Computed values

When BaHfIr₆Si₄ [#191] is calculated with PET-OMAD-S (machine-learned potential), the average volume per atom is 16.2 Å^3/atom.

We ran r²SCAN on Ti₂PtPdSi₂ [#31] (uniaxial [001] strain of -2.4%) and found that its average volume per atom is 14.6 Å^3/atom.

We ran PBEsol on ordered Ga₀.₇₅Al₀.₂₅As [#25] and found that its average volume per atom is 22.7 Å^3/atom.

We ran PBEsol on KFeHf₂O₆ [#47] and found that its average volume per atom is 14.0 Å^3/atom.

When Ge₄S₂SeTe [#119] is calculated with MACE-MPA-0 (machine-learned potential), the average volume per atom is 22.6 Å^3/atom.

When TaVS₅ [#107] is calculated with PBE, the average volume per atom is 32.0 Å^3/atom.

We ran PBE on Y₂CdZrO₆ [#14] (uniaxial [100] strain of +1.5%) and found that its average volume per atom is 14.2 Å^3/atom.

When La₂TiRuO₆ [#123] is calculated with SevenNet-l3i5 (machine-learned potential), the average volume per atom is 12.6 Å^3/atom.

When AuMnC₂O₆ [#148] (external pressure of 20 GPa) is calculated with MACE-MPA-0 (machine-learned potential), the average volume per atom is 9.8 Å^3/atom.

We ran PET-OMat-S (machine-learned potential) on PtCoNiSi₆ [#44] and found that its average volume per atom is 14.0 Å^3/atom.

When Hf2Zr3Al [R32] is calculated with PET-OMat-S (machine-learned potential), the average volume per atom is 21.8 Å^3/atom.

We ran PBE on ordered Pd₂Ge₀.₅Si₀.₅ [#187] and found that its average volume per atom is 14.9 Å^3/atom.

When ordered Sn₀.₃Si₀.₇ [#160] is calculated with PBEsol, the average volume per atom is 24.0 Å^3/atom.

When CoMoO₃F₂ [#63] is calculated with PBE+U, the average volume per atom is 13.1 Å^3/atom.

When ordered Sn₀.₇₅Si₀.₂₅C [#215] is calculated with SevenNet-l3i5 (machine-learned potential), the average volume per atom is 14.7 Å^3/atom.

We ran PBE on antiperovskite Cr₃GaN [#221] and found that its average volume per atom is 11.2 Å^3/atom.